{"formula": "ZnTe", "sg": "F-43m", "case": "slip by 1/2[1-10] on (111), in the shuffle set, under 2% compressive biaxial strain in the plane", "xc": "PBEsol on r2SCAN geometries", "remark": "not checked against measurements", "unstable stacking fault energy (relaxed only along the normal) [mJ/m²]": 687}